Zn replacing Al or Ga at the interface of AlAs grown on GaAs(001), 1.56 x 10^14 cm^-2; DFT-r2SCAN; ΔE (substituting for Ga in bulk GaAs, relative to the main interface site): -0.05 eV; relative energy when substituting for Ga in the 8th GaAs atomic layer (main interface site = 0): -0.04 eV; energy on the Ga site in the fourth atomic layer of GaAs relative to the main interface site: 0.00 eV; dopant energy on the Ga lattice site in the second GaAs atomic layer from the interface, relative to the primary interface site: 0.04 eV; impurity energy on the Al sublattice in the first atomic plane of AlAs, referenced to the principal interfacial site: 0.09 eV; ΔE (substituting for Al in bulk AlAs, relative to the main interface site): 0.23 eV
substitutional Tl on Ge or Si sites at the Si0.5Ge0.5/Si(111) interface, 1.95 x 10^14 cm^-2; DFT-r2SCAN (remark: the alloy is an ordered stand-in); energy on the substitutional site in the interior of Si relative to the main interface site: 0.20 eV; relative energy ΔE (Si site, Si atomic layer 6, main interface site = 0): 0.19 eV; ΔE (substituting for Si in Si atomic layer 3, relative to the main interface site): 0.18 eV; E(Si site, 1st atomic layer of Si) − E(main interface site): 0.13 eV; impurity energy on the Ge sublattice in the first atomic plane of Si0.5Ge0.5, referenced to the principal interfacial site: 0.04 eV; impurity energy on the Si sublattice in the first atomic plane of Si0.5Ge0.5, referenced to the principal interfacial site: 0.03 eV
Cl_i at the AlN/GaN(0001) heterointerface, 2.85 x 10^14 cm^-2; DFT-r2SCAN; E(interstitial in GaN bulk) − E(main interface site): 0.21 eV; energy of the interstitial configuration at the interface, measured from the primary interface site: 0.00 eV; E(interstitial in AlN bulk) − E(main interface site): 0.47 eV
B in place of Si at the interface of Er3Si5(0001) on Si(111), 1.3×10¹⁴ per cm²; DFT-r2SCAN (remark: another sort of site lies lower; an idealized interface; this method failed its lab check); energy of the interstitial configuration at the interface, measured from the primary interface site: -0.19 eV; ΔE (substituting for Si in bulk Er3Si5, relative to the main interface site): -0.05 eV; E(interstitial in Er3Si5 bulk) − E(main interface site): 0.10 eV
substitutional Se on Ge or Si sites at the Si0.75Ge0.25/Si(110) interface, 1.19 x 10^14 cm^-2; DFT-HSE06 (remark: the alloy is an ordered stand-in); energy on the substitutional site in the interior of Si relative to the main interface site: 0.06 eV; impurity energy on the Ge sublattice in the first atomic plane of Si0.75Ge0.25, referenced to the principal interfacial site: 0.00 eV; dopant energy on the Ge lattice site in the second Si0.75Ge0.25 atomic layer from the interface, relative to the primary interface site: 0.00 eV; ΔE (substituting for Ge in bulk Si0.75Ge0.25, relative to the main interface site): -0.02 eV
substitutional Ge on the Si site at the TiSi(111)/Si(001) interface, 1.12 x 10^14 cm^-2; DFT-HSE06 (remark: an idealized interface; the same calculation in r2SCAN failed its lab check); energy on the substitutional site in the interior of Si relative to the main interface site: 0.13 eV; ΔE (substituting for Si in Si atomic layer 3, relative to the main interface site): 0.07 eV; E(Si site, 1st atomic layer of Si) − E(main interface site): 0.00 eV; ΔE (substituting for Si in bulk TiSi, relative to the main interface site): 0.47 eV
Cl as an interstitial at the interface of NiGe(001) on Ge(001), 1.03×10¹⁴ per cm²; DFT-HSE06 (remark: another sort of site lies lower; the contact is strongly strained; an idealized interface; the same calculation in r2SCAN failed its lab check); E_rel of an interstitial in bulk Ge vs. the main interface site: 2.49 eV; energy of the interstitial configuration at the interface, measured from the primary interface site: 0.00 eV; E(Ge site, 1st atomic layer of Ge) − E(main interface site): -0.07 eV; E(interstitial in NiGe bulk) − E(main interface site): 3.65 eV
P in place of Si at the interface of C49-TiSi2(010) on Si(001), 1.69×10¹⁴ per cm²; DFT-r2SCAN (remark: the contact is strongly strained; an idealized interface; this method failed its lab check); energy on the substitutional site in the interior of Si relative to the main interface site: 1.68 eV; relative energy ΔE (Si site, Si atomic layer 6, main interface site = 0): 1.53 eV; ΔE (substituting for Si in Si atomic layer 3, relative to the main interface site): 1.19 eV; E(Si site, 1st atomic layer of Si) − E(main interface site): 0.79 eV; dopant energy at an Si lattice site in layer 1 of C49-TiSi2, with the main interface site as zero: 0.00 eV; substitutional impurity energy on the Si site in bulk C49-TiSi2, relative to the main interface site: 1.05 eV
B in place of Si at the interface of CoSi2(001) on Si(001), with half a plane of Co, 1.69×10¹⁴ per cm²; DFT-r2SCAN (remark: another sort of site lies lower; the contact is strongly strained; an idealized interface; this method failed its lab check); energy on the substitutional site in the interior of Si relative to the main interface site: 0.25 eV; energy change on moving the dopant from the main interface site to the Si lattice site in the seventh atomic layer on the Si side: 0.19 eV; ΔE (substituting for Si in Si atomic layer 3, relative to the main interface site): 0.12 eV; energy for Si-site substitution in the second atomic layer of Si with respect to the main interfacial site: 0.00 eV; E(Si site, 1st atomic layer of Si) − E(main interface site): 0.18 eV; ΔE (substituting for Co in bulk CoSi2, relative to the main interface site): -0.32 eV
interstitial H atom at the Si0.75Ge0.25-on-Si(001) interface, 1.69 x 10^14 cm^-2; DFT-r2SCAN (remark: the alloy is an ordered stand-in); E_rel of an interstitial in bulk Si vs. the main interface site: 0.02 eV; energy of the interstitial configuration at the interface, measured from the primary interface site: 0.00 eV; E(interstitial in Si0.75Ge0.25 bulk) − E(main interface site): 0.03 eV
interstitial Cl at the SiO2/Si(001) interface, abrupt model, 1.69 x 10^14 cm^-2; DFT-r2SCAN (remark: another sort of site lies lower; a nearly equal site gives another shift; energies inside the insulator are largely the cost of charging the slab; an idealized interface; this method failed its lab check); E_rel of an interstitial in bulk Si vs. the main interface site: 1.66 eV; E(X_O, interface) − E(X, main interface site): -1.11 eV; energy of the interstitial configuration at the interface, measured from the primary interface site: 0.00 eV; ΔE (substituting for O in bulk SiO2, relative to the main interface site): -0.30 eV; E(interstitial in SiO2 bulk) − E(main interface site): 0.26 eV
substitutional Sb on the Ge site at the NiGe(101)/Ge(111) interface, 1.79 x 10^14 cm^-2; DFT-HSE06 (remark: an idealized interface; the same calculation in r2SCAN failed its lab check); energy on the substitutional site in the interior of Ge relative to the main interface site: 1.31 eV; ΔE (substituting for Ge in Ge atomic layer 3, relative to the main interface site): 0.91 eV; impurity energy on the Ge sublattice in the first atomic plane of NiGe, referenced to the principal interfacial site: 0.00 eV; ΔE (substituting for Ge in bulk NiGe, relative to the main interface site): 0.54 eV
Al-doped type-A CoSi2/Si(111) interface (Al on Si site), 1.95 x 10^14 cm^-2; DFT-HSE06 (remark: the contact is strongly strained; an idealized interface; the same calculation in r2SCAN failed its lab check); energy on the substitutional site in the interior of Si relative to the main interface site: 1.61 eV; ΔE (substituting for Si in Si atomic layer 3, relative to the main interface site): 1.16 eV; impurity energy on the Si sublattice in the first atomic plane of CoSi2, referenced to the principal interfacial site: 0.00 eV; ΔE (substituting for Si in bulk CoSi2, relative to the main interface site): 0.56 eV
Al substituting for Si at the C54-TiSi2(311)/Si(111) interface, 1.3 x 10^14 cm^-2; DFT-r2SCAN (remark: the contact is strongly strained; an idealized interface; this method failed its lab check); energy on the substitutional site in the interior of Si relative to the main interface site: 1.41 eV; relative energy ΔE (Si site, Si atomic layer 6, main interface site = 0): 1.27 eV; ΔE (substituting for Si in Si atomic layer 3, relative to the main interface site): 0.76 eV; energy for Si-site substitution in the second atomic layer of Si with respect to the main interfacial site: 0.17 eV; E(Si site, 1st atomic layer of Si) − E(main interface site): 0.00 eV; E(X_Si, C54-TiSi2 layer 1) − E(X, main interface site): 0.25 eV
yttrium substitution for nickel at the NiSi2(110)/Si(110) interface, 1.59 x 10^14 cm^-2; DFT-HSE06 (remark: another sort of site lies lower; a lone dopant may differ; an idealized interface; the same calculation in r2SCAN failed its lab check); E(X_Ni, interface) − E(X, main interface site): 0.00 eV; impurity energy on the Si sublattice in the first atomic plane of NiSi2, referenced to the principal interfacial site: -1.53 eV; ΔE (substituting for Ni in bulk NiSi2, relative to the main interface site): 2.04 eV
O as an interstitial at the interface of CoSi2(001) on Si0.5Ge0.5(001), 1.62×10¹⁴ per cm²; DFT-r2SCAN (remark: the contact is strongly strained; an idealized interface; this method failed its lab check); E(interstitial in Si0.5Ge0.5 bulk) − E(main interface site): 0.11 eV; energy of the interstitial configuration at the interface, measured from the primary interface site: 0.00 eV; ΔE (substituting for Co in bulk CoSi2, relative to the main interface site): 1.31 eV; E(interstitial in CoSi2 bulk) − E(main interface site): 1.35 eV